Simulation summary

| compound | space group | theory | remark | result |
|---|---|---|---|---|
| KTl2Bi | Fm-3m | r2SCAN+rVV10, for the best-conducting or the mean polarisation | above a zero of ε1 at 0.43 eV that is too damped to count | ħω_p of the lowest plasmon (most conductive polarisation or polarisation average) 10.85 eV |
| Li4HgP2 | R-3m | r2SCAN+rVV10 | - | frequency of the softest optical mode at the Brillouin-zone center 46 cm^-1; ω_max(Γ) with LO–TO splitting 441 cm^-1 |